Hdmap adsorbed on Al/Cu-terminated η2-CuAl(001) (axes b < c < a), Hdmap: 1-dimethylamino-2-propanol by rev-vdW-DF2 => shortest bond from adsorbate O to surface Al 1.98 Å, shortest bond from adsorbate N to surface Al 2.30 Å, C-C bond length within the adsorbate 1.52 Å, C-O bond length within the adsorbate 1.46 Å, longest C-N bond length within the adsorbate 1.49 Å